At the HSE level, BaPbTi$_{2}$O$_{6}$ (space group Pmm2, orthorhombic) shows an electron effective mass of 0.83 m_0.

At the rVV10 level, a Vac$_{Sb}^{0}$ center in Mg$_{3}$Pd$_{4}$Sb (space group R$\bar{3}$m, rhombohedral) (supercell size: 32 atoms, reference: pure elements) (remark: doubtful: it includes the strain energy of another functional's geometry) shows an energy of formation of 1.39 eV.

At the r²SCAN level, a Zr$_{Ta}$ center in TaTi$_{3}$Si$_{2}$Ge$_{2}$ (space group Pmm2, orthorhombic) (1 of 4 replaced) shows a cell length a of 3.659 Å, a lattice parameter b of 4.568 Å, a lattice parameter c of 7.497 Å, an average distance from the impurity site to the 12 nearest atoms of 2.904 Å and a ΔV$_{atom}$/V$_{atom}$ of 1.214 %.

At the r²SCAN level, a Vac$_{Sn}^{0}$ center (site 1 of 3) in Ni$_{2}$InSn (space group Pmm2, orthorhombic) (24-atom simulation cell) shows an electronic density of states near the Fermi level (within about 0.4 eV) of 0.513 states/eV per atom.

According to GGA-PBEsol, HgSe(100) surface (space group Pmn2$_{1}$, orthorhombic) (9.8-Å-thick slab) has a surface energy of 0.01 J/m^2.

According to GGA-PBEsol, a Vac$_{Ni}^{0}$ center (site 2 of 3) in CoPt$_{6}$Ni$_{5}$ (space group P4/mmm, tetragonal) (supercell size: 48 atoms, reference: pure elements) has an energy of formation of 1.39 eV.

At the BEEF-vdW level, a Hf$_{Nb}$ center in KNbO$_{3}$ (space group Fd$\bar{3}$m, cubic) (1 of 8 replaced) (remark: doubtful: it includes the strain energy of another functional's geometry) shows an energy of substitution of 0.08 eV.

At the HSE level, Ti$_{5}$TaN$_{6}$(010) surface (space group C2/m, monoclinic) (9.0-Å-thick slab) shows an electronic density of states near the Fermi level (within about 0.2 eV) of 0.261 states/eV per atom.